Calculated properties

Formula; Space group; Method; Bulk modulus K [GPa]
BaAuZn2; R-3m, #166; HSE06; 45
Y6P3Te2S; C2/m, #12; PBEsol; 83